Simulation summary

ZrSr$_{2}$O$_{4}$ (Pbam, No. 55), S substitutional on O (5-fold site), 1 in 16; HSE06; computed maximum gap around the Fermi energy 4.482 eV; computed energy gap between occupied and unoccupied states 4.482 eV
Ti2Pd2InSb (Fdd2), Sn substituting for In, 1 in 4; MACE-MPA-0 (machine-learned potential); substitutional energy -0.59 eV